First-principles data

Within rev-vdW-DF2//r2SCAN+rVV10, the reaction O-H* + Hf(MeCp)2Me2 → O-Hf(MeCp)2Me* + CH4 (Hf(MeCp)2Me2 = dimethylbis(methylcyclopentadienyl)hafnium) at a full inhibitor layer of acetylacetone (enol) (bound by Hacac + OH* → C5H7O2* + H2O; 3.3 per nm²) on amorphous HfO2 with 6.7 OH per nm² (1.19 nm² cell) (remark: not checked against measurements; from a constrained structure, not a true saddle; one patch of a glass that a learned potential made) is found to have a transition-state energy relative to the separated reactants of 3.11 eV, a ΔE‡ (from the adsorbed state) of 3.75 eV and an increase in TS energy caused by the inhibitor, relative to the uninhibited surface, each at its best site of 3.40 eV.